First-principles data

* Y8Fe2InGa5 (space group I4/mmm), on the lattice of Sc8Fe2InGa5: r²SCAN theoretical band gap 0.00 eV